Computed values

We ran PBEsol on hcp Rh (remark: without LO-TO splitting) and found that its highest-frequency Γ mode without LO–TO splitting is 253 cm^-1.
We ran TPSS on Pb2NbRuO6 (space group P4/mmm) and found that its net magnetic moment μ is 0.1 Bohr magnetons per atom.